Simulation summary

the reaction Al(CH2CHCH2)Cl2* → AlCl2* + CH2CHCH2* on Al/Co-terminated CoAl(110) was studied in RPBE//rev-vdW-DF2 (remark: this method puts whole depositions too far uphill), where its reaction energy E_rxn, non-interacting separate adsorbates equals -0.17 eV. Within B3LYP-D4/C-PCM, the aqueous reaction Si(NHSiH3)2(NH2)-NH2 + HF2⁻ (Si–N scission, SiN_x cluster model) (extra explicit waters: 3, etchant: 1 M, mechanism: associative) (remark: this method missed its lab check; ωB97M-V's Si-N barriers are far below those from measured etch rates) is found to have a free energy rise between the two structures that determine the ωB97M-V barrier (25 °C) of 38.3 kJ/mol. *H2O + *Cl → *HCl + *OH on Cu(111) was studied in optB88-vdW//rev-vdW-DF2 (remark: the same calculation in rev-vdW-DF2 missed its lab check), where its activation energy E_a (reference: reactants adsorbed separately) equals 1.10 eV. Within PBE0-D3(BJ)//ωB97X-D3(BJ), the gas-phase dissociative ionization e⁻ + GaMe2(vinyl) → GaMe(vinyl) + CH3⁺ + 2 e⁻ (remark: not checked against measurements) is found to have a thermodynamic threshold energy at 0 K of 13.15 eV. gaseous ScMe2 (name: dimethylscandium) was studied in ωB97X-D3(BJ), where its ZPE correction equals 1.810 eV. O-deficient orthorhombic Pca2_1 ZrO2 with uncompensated vacancies on 1.56% of the O sites (0% biaxially strained single-domain (111) film, Zr32O63 cell, axes 1 and 3 along the long axis and the fluorite-referenced polarization, respectively) was studied in r²SCAN+rVV10 (remark: not checked against measurements), where its stress-form piezoelectric constant (e33) equals -1.84 C/m², its stress-form piezoelectric constant (e31) equals -1.57 C/m², its stress-form piezoelectric constant (e32) equals -1.88 C/m², its stress-form piezoelectric constant (e15) equals -0.23 C/m² and its stress-form piezoelectric constant (e24) equals 0.72 C/m². Reacted Si2H6 (split into SiH3 (on O) and SiH3 (on Zr)) on bare monoclinic ZrO2(-111) (coverage 0.75 per nm²) was studied in r²SCAN on r²SCAN+rVV10 geometries (remark: other products may be lower), where its vacuum level with the adsorbate relative to that of the adsorbate-free surface equals 0.22 eV. Within r²SCAN molecular dynamics, the recoil ejection of H from the surface of amorphous SiO2 with 4.1 Si-CH3 per nm² (kick along the outward normal to the H atom, which has 1 H-C bond to the surface and is outermost, 1.45 nm² cell at 0 K, one trajectory after a recoil of 5.086 eV) (remark: a learned potential made the glass) is found to have a local magnetic moment in the atomic spheres of the H at 1.83 fs of 0.00 μB, a local magnetic moment in the atomic spheres of the H at 4.27 fs of 0.00 μB, a local magnetic moment in the atomic spheres of the H at 8.17 fs of 0.32 μB, a local magnetic moment in the atomic spheres of the H at 16.93 fs of 0.37 μB and a local magnetic moment in the atomic spheres of the H at 31.77 fs of 0.38 μB. Within r2SCAN, polar orthorhombic (Pca21) HfO2 with Mg on 3.12% of the cation sites and compensating vacancies on 1.56% of the O sites (clamped to the polar phase's (001) plane at -2% biaxial strain, in its own lowest orientation, one quasi-random Hf31MgO63 cell) (remark: not checked against measurements) is found to have a shortest lattice parameter of the pseudocubic cell of 4.927 angstrom, a median of the three pseudocubic lattice parameters of 5.134 angstrom and a pseudocubic long-axis length of 5.260 angstrom. The etch step (*Ge)(*GeH)GeF2 + HF(g) + H2O(g) → (*Ge)GeF3 + *GeH2 + H2O(g) (HF breaking the Ge-Ge chain bond, with H2O as the proton's relay; once the site has reacted with 1 HF) on Ge(110) surface with each topmost Ge atom bonded to one H atom (computational cell spanning 1.36 nm² in the surface plane) was studied in transition-state theory on HSE06-D3(BJ)//r²SCAN+rVV10 (remark: r2SCAN+rVV10 missed its lab check on barriers), where its log10(k/s⁻¹) for barrier crossing from the adsorbed state at 25 °C equals -17.5, its log10(k/s⁻¹) for barrier crossing from the adsorbed state at 250 °C equals -5.2 and its log10(k/s⁻¹) for barrier crossing from the adsorbed state at 600 °C equals 1.3. Within PBE0-D3(BJ)//ωB97X-D3(BJ), the gas-phase dissociative electron attachment e⁻ + MoOCl(NEt2) → MoCl(NEt2)⁻ + O (remark: not checked against measurements; a ground state's spin is unsure) is found to have a thermodynamic threshold energy at 0 K of 5.25 eV. Within RPBE on rescaled rev-vdW-DF2 geometries, substitutional Sb on one Si site 2.5 Å below the Si-terminated (112) surface of tetragonal MoSi2 (remark: the same calculation in rev-vdW-DF2 missed its lab check on pure metals) is found to have an energy change on replacing one silicon atom with antimony drawn from gaseous SbH3 less 3/2 H2, the removed atom going to solid silicon of 1.11 eV and an E_segr from a like site at 4.4 Å depth to this site (negative if exothermic) of 0.28 eV. Within HISS, the F_O defect in amorphous InGaZnO4 with a low mass density of 5.24 g cm⁻³ (O site, pre-defect bonds 1.80/1.87 Å to Ga and 1.95 Å to Zn, E_F = E_C, vs. ½F2 and ½O2) (remark: a learned potential made the glass; not checked against measurements; one site in one model; the ion has left its site, so it's more like an interstitial near a neutral vacancy) is found to have a formation energy in charge state -1 of 0.32 eV. Within LDA on r²SCAN+rVV10 geometries, a short-circuited metal-insulator-metal stack (metal: Rh(111), insulator: wurtzite Al0.67Sc0.33N(0001)) (t_FE = 8 cation layers, ordered alloy (minority-cation zigzag chains), Rh (fcc) strained to the FE, abrupt interfaces, single domain) (remark: the same calculation in r2SCAN+rVV10 missed its lab check; includes any change in the interface's bonding) is found to have a ΔΦ_B for electrons (P away from electrode − P toward electrode) of -0.07 eV. An ordered substitutional alloy with Zn occupying 1/8 of the Ga sites in GaAs (space group F-43m, no. 216) (charge-neutral Ga7ZnAs8 cell with F-43m symmetry, under [111] uniaxial tensile stress, remaining stresses zero) was studied in r2SCAN, where its minimum Ga–As distance at maximum stress among atoms that are neighbors in the unstrained crystal equals 2.47 angstrom, its length of the longest original Ga–As bond at the stress maximum equals 2.89 angstrom, its minimum Zn–As distance at maximum stress among atoms that are neighbors in the unstrained crystal equals 2.5 angstrom and its length of the longest original Zn–As bond at the stress maximum equals 2.71 angstrom. OH⁻ attack on GeH(SiH3)2–H (molecular model of SiGe) in water with rupture of the Ge–H bond (3 extra explicit H2O, [etchant] = 1 M, direct route, no adduct) was studied in LC-ωPBE-D3(BJ)/SMD//B3LYP-D4 (remark: this method missed its lab check; ωB97M-V's barriers for Ge and SiGe are far above those from measured etch rates), where its Gibbs free energy of activation ΔG‡ at 25 °C for the greatest climb from the reactants or any previously reached minimum equals 129.9 kJ/mol and its log10 of the pseudo-first-order Eyring rate constant per bond in s⁻¹ at 25 °C and 1 mol/L etchant equals -10.0. a vacant O site near the interface of SiO2 on both polar faces of GaN (4.4 Å into amorphous SiO2 from interface 1 (Ga face, (0001), of GaN), site bonded to 2 Si, E_F at the GaN VBM, relative to O2 molecules) was studied in HSE06 (remark: one site in one model; not checked against measurements), where its defect formation energy in charge state 0 equals 5.66 eV. Within PBEsol, the type-B ledge (close-packed, with a triangular microfacet as its riser) on the (111)-oriented surface of NiSi2 (fluorite structure, unreconstructed, terrace ending in a whole Si-Ni-Si layer, one layer high, from the vicinal (553) surface with terraces 14.3 Å wide, lowest-energy edge termination in PBEsol at midway chemical potentials, whose least coordinated atom is Ni with 6 neighbours, stoichiometric, mean over the Ni atoms with 7 neighbours within 2.80 Å) is found to have an outward relaxation perpendicular to the vicinal surface relative to the bulk-terminated position of -0.01 angstrom, an average relative bond-length change Δd/d_bulk of -0.5 % and a mean energy of the filled d states (E_F set to zero) of -3.31 eV. 2H-WSe2 (space group P63/mmc) doped with 2.0×10²¹ cm⁻³ arsenic occupying 6.25% of the selenium sites (neutral dopants periodically arranged in the layered bulk, cell fixed to the undoped r2SCAN+rVV10 one, spin-orbit interaction omitted) was studied in HSE06 on r²SCAN+rVV10 geometries (remark: this method missed its lab check; the sampled k-points may miss some valleys), where its conductivity effective mass of the undoped host with an equal hole concentration in jellium equals 0.798 m₀ and its bare plasma energy of the undoped host with the same number of holes in jellium equals 1.87 eV. Within r²SCAN+rVV10, a free-standing (110) film of 6 cation layers cut from rutile (P42/mnm) TiO2 (bare) (remark: not checked against measurements) is found to have a surface energy γ (mean of both faces) of 0.87 J m⁻² and a magnitude of the vacuum-level step across the film of 0.00 eV. Within PBEsol (partly with r²SCAN force constants) + T-matrix and Boltzmann transport, Sn at the In position (Sn_In) in InP (q = +1, no scattering by free electrons or holes) (remark: the same calculation in r2SCAN missed its lab check on dopants that give free carriers; the defect's scattering is probably a little low) is found to have a lattice thermal conductivity at 300 K for a defect concentration of 1 × 10¹⁷ cm⁻³ of 51.1 W/(m K), a lattice thermal conductivity at 300 K for a defect concentration of 1 × 10¹⁸ cm⁻³ of 51.0 W/(m K), a lattice thermal conductivity κ_l (300 K, 1e19 defects/cm³) of 49.9 W/(m K), a κ_L at 300 K with 1 × 10²⁰ defects/cm³ of 42.2 W/(m K) and a κ_L at 300 K with 1 × 10²¹ defects/cm³ of 24.6 W/(m K). the self-trapped-hole peroxide state (q = +2) in a-In-Ga-Zn-O with In:Ga:Zn = 1:4:1 (Fermi level at the conduction band minimum, against the perfect film) was studied in HISS (remark: a learned potential made the glass; not checked against measurements, and a related check on crystals missed), where its standard deviation over sites at the top of the valence band of the formation energy (charge +2) equals 0.41 eV. flat, clean (100) facet of ThSi2-structured LaSi2 ((1×1) surface cell) was studied in LAK + Boltzmann transport (remark: the same calculation in r2SCAN missed its lab check on pure metals; a lower electronic state was found but not used), where its drift-momentum loss fraction 1 − p on electron scattering (specular = 0) equals 0.471, its direction-averaged (ρ − ρ_bulk)·d per surface of a thick film equals 13.36 μΩ cm nm, its Δρ·d per surface, thick-film limit, I ∥ [010] equals 8.63 μΩ cm nm, its Δρ·d per surface, thick-film limit, I ∥ [001] equals 18.10 μΩ cm nm, its surface diffuseness 1 − p of the unrelaxed structure (0 = fully specular) equals 0.537 and its dρ/d(1/t) per surface in the thick-film limit for specularity parameter p = 0 equals 28.38 μΩ cm nm. Within RPBE//rev-vdW-DF2, the elementary step SiBr(ads) + H(ads) → HBr(ads) + Si(ads) on Mo(321) (remark: not checked against measurements) is found to have a reaction energy E_rxn, non-interacting separate adsorbates of 0.84 eV. Within r²SCAN on r²SCAN+rVV10 geometries, a Cl atom (bonded to Ti, and to Mg of the surface; one of 4 alike) of intact adsorbed TiCl4 on bare MgO (100) substrate (surface coverage 0.71 nm⁻²) (remark: a bond of the surface opens) is found to have an initial-state Bader charge of Cl (no core hole) of -0.65 e, a net Bader charge of the core-ionized chlorine atom, core-hole charge included of 0.03 e and an increase in the adsorbate's Bader electron population with the core hole (an overestimate of the charge transfer) of 0.18. A surface Al atom (bonded to 3 O, and to F of the adsorbate; 0.4 Å above the adsorbate-free surface's top heavy atom) beside intact adsorbed SiF4 on clean α-Al2O3(0001) slab (surface coverage 0.73 nm⁻²) was studied in r²SCAN+rVV10 (remark: partly dissociated, with a bond stretched by over 18%; a bond of the surface opens), where its d_min(Al–O) equals 1.69 angstrom, its Al-O bond length (max) equals 1.86 angstrom and its interatomic distance of the Al-F bond (substrate to adsorbate) equals 1.76 angstrom. Within optB88-vdW on rev-vdW-DF2 geometries, an ordered monolayer of the sulfonic acid C6H6O3S (R-SO3H → RSO3* + H*, R = phenyl, H* on a surface anion) on uncoated Cu2O(111) substrate (remark: this kind of calculation missed its lab check; a non-stoichiometric surface may be more stable; at one density or more, not every molecule is bonded to the surface; at one density or more, protons moved, so the layer isn't quite the equation's product; at one density or more, includes a rearrangement of the surface) is found to have a grafting density σ with the lower energy per molecule (tested at 3.23 and 4.84) of 3.23 molecules/nm². a free-standing (100) film of 4 cation layers cut from antipolar orthorhombic (Pbca) HfO2 (indexed on a 10.0 × 5.2 × 5.0 Å cell, bare) was studied in r²SCAN+rVV10 (remark: not checked against measurements; it may have no barrier to the lower form; only metastable), where its surface stress component parallel to the 5.04 Å lattice vector (positive = tensile) equals -2.35 N/m, its τ_⊥ (surface stress normal to the 5.04 Å cell edge, tension positive) equals 0.78 N/m and its absolute off-diagonal component of the surface stress tensor, with one axis along the 5.04 Å cell edge equals 0.00 N/m. Within HSE06, As in an interstitial position (As_i) in tetragonal BaTiO3 (space group P4mm, no. 99) (Δμ_i = 0 for all elements, relative to the elemental phases) (remark: the perfect host is probably unstable at 0 K; a lower state may be missing; not checked against measurements) is found to have a defect formation energy with E_F halfway between the VBM and CBM of 3.19 eV, a thermodynamically stable charge state at E_F = E_VBM + E_g/2 of 3 e, a charge-state +4 formation energy (E_F at the VB maximum) of -3.07 eV, a charge-state +3 formation energy (E_F at the VB maximum) of -1.85 eV and a charge-state -1 formation energy (E_F at the VB maximum) of 10.14 eV. Within harmonic transition-state theory on r²SCAN+rVV10//rev-vdW-DF2, the dissociation of adsorbed CH2C(CH)OH into adsorbed CHC(CH)OH and H on Ni(111) (remark: the same calculation in rev-vdW-DF2 missed its lab check on barriers) is found to have a log10 k_f(200 °C) in s⁻¹ of 8.6, a log10 k_f(300 °C) in s⁻¹ of 9.4, a log10 k_f(400 °C) in s⁻¹ of 10.0 and a log10 of the site-normalized backward rate constant in s⁻¹ at unit coverages, 300 °C of 7.9. Within RPBE//rev-vdW-DF2, the reaction H2* → 2 H* on Ru(0001) precovered with 1.9 PhEt per nm² (1.59 nm² cell, PhEt: ethylbenzene) (remark: an adsorbed state may be short-lived) is found to have a transition-state energy relative to the adsorbed reactant of 0.25 eV. Within rev-vdW-DF2 on r²SCAN+rVV10 geometries, one CO molecule in Si42C10O64 model of amorphous silicon oxycarbide containing 9 at.% carbon and no hydrogen (limiting constriction of one cell, 10 Si/1 C/9 O ring, centered 2.35 Å from the closest atom of the pristine network, guest–host d_min = 2.55 Å for C···O) (remark: not checked against measurements; the glass is a bond-switching model; for the intact gas, which may also react with the glass) is found to have a bottleneck energy of the easiest permeation path through the glass, relative to the permeant in vacuum of 0.64 eV and a diffusion barrier (highest point on the lowest-barrier path through the glass, relative to the lowest-energy site) of 0.98 eV.